Computed values

Hf2ZrTiCu4Si8 (I4mm) by PBEsol (remark: doubtful) → density of states within about 0.4 eV of the Fermi level 0.361 states/eV per atom
L1₂-ordered AgPd3 by PBEsol → density of states within about 0.4 eV of the Fermi level 0.959 states/eV per atom, Drude plasma energy (mean over directions) 6.620 eV, resistivity times mean free path, ρλ (mean over directions) 6.360 10⁻¹⁶ Ω m²
TaNiSi (F-43m), neutral Si vacancy, 24-atom cell by PBEsol → density of states within about 0.4 eV of the Fermi level 0.463 states/eV per atom
HfTi2NbSi8 (Pm), neutral silicon vacancy (VSi) (site 1 of 8), 24 atoms per supercell by r²SCAN → density of states within about 0.4 eV of the Fermi level 0.254 states/eV per atom
TiCoGe (P-62m) by PBE → density of states within about 0.4 eV of the Fermi level 0.776 states/eV per atom, spin polarisation near the Fermi level 2.39 %, largest spin moment on one atom 0.094 μB
SnSTe (P3m1) by rev-vdW-DF2 → density of states within about 0.4 eV of the Fermi level 0.398 states/eV per atom
Re2WO9 (P-3m1) by r²SCAN → density of states within about 0.4 eV of the Fermi level 0.186 states/eV per atom
GaAl2 (C2/c) by LDA → density of states within about 0.4 eV of the Fermi level 0.412 states/eV per atom